Simulation summary

compound  symmetry  method  result
I4 Na1 Ti1  P2/m  r2SCAN+U+rVV10  hole eff. mass (b direction) 1.7 m0; hole eff. mass (c direction) 2.4 m0; mh* normal to the bc plane 20 m0
ordered Ba₀.₅Ca₀.₅PtSn  P3̄m1  DFT-r2SCAN  dNN(Pt–Sn) 2.74 Å; dNN(Ca–Pt) 3.11 Å; dNN(Ba–Sn) 3.68 Å
BaPtIrO6  P312  DFT-r2SCAN  net magnetic moment μ 0.00 μB per atom
Co2 Ti6 Zn1  Immm  DFT-r2SCAN  net magnetic moment μ 0.00 μB per atom
Gd1 Ni1 Sn1  Pnma  DFT-r2SCAN  computed SOC-corrected band gap 0.00 eV
Mn6CoRh  P4/mmm  DFT-r2SCAN  number of 3d electrons per manganese atom in filled states 5.6; occupied Mn 3d band center relative to the Fermi level -3.37 eV; number of 3d electrons per cobalt atom in filled states 7.9; occupied Co 3d band center relative to the Fermi level -2.28 eV; number of 4d electrons per rhodium atom in filled states 8.5; occupied Rh 4d band center relative to the Fermi level -3.06 eV
Mn2 O7 P1 V1  Cm  DFT-HSE06  maximum absolute local magnetic moment on Mn (atomic-sphere integration) 4.16 μ_B; maximum absolute local magnetic moment on V (atomic-sphere integration) 0.20 μ_B
H6 K2 O6 Pd1  R3̄  DFT-r2SCAN  average volume of potassium atoms by Bader partitioning 18.1 Å^3; average volume of palladium atoms by Bader partitioning 10.9 Å^3; average volume of oxygen atoms by Bader partitioning 15.0 Å^3; average volume of hydrogen atoms by Bader partitioning 2.0 Å^3